Computed values

formula	symmetry	system	method	vacuum work function [eV]
SrCaAuAg	-	(110)-oriented film, ≈8-Å-thick layer	HISS	2.68
Cu5Ge	#12	(1 0 0) surface plane, film thickness 15.3 Å	r²SCAN	4.17
Ta2NbCN2	#156	(11-20) surface plane, film thickness 8.9 Å	PBEsol	4.39
W3Cr	Fm-3m	(110) surface, 4.4 Å film	SCAN+rVV10	4.70
TaAu2Cu	-	(110)-oriented film, roughly 8 Å in thickness, outermost Au sites occupied by Ag	PBEsol	4.38
Cs2TlMnCl6	Fm-3m	(110) surface, 14.9 Å film	r2SCAN+rVV10	5.62
AuZn5	#11	(1 0 0) surface plane, film thickness 7.7 Å	HSE06	4.25
LaCoIrGe2	#119	(1 0 0) surface plane, film thickness 4.1 Å	r2SCAN+rVV10	4.03